## Sr<sub>3</sub>Ga<sub>3</sub>SbSi<sub>2</sub>O<sub>14</sub> in P321, substitutional W impurity at the Sb site (WSb), in the growth environment that most promotes this defect
r2SCAN with HSE06 band edges results
formation energy with Fermi level in mid gap: -0.61 eV